inward F diffusion step at the CoAl(110) surface terminated by Al and Co, weakest-bound atom of a 4.4 atoms/nm² F adlayer (3 per supercell), from its preferred adsorption site to its preferred subsurface site in the top 2.15 Å, others still adsorbed; RPBE on rescaled rev-vdW-DF2 geometries (remark: not checked against measurements); Ea (overall, without ZPE): 4.56 eV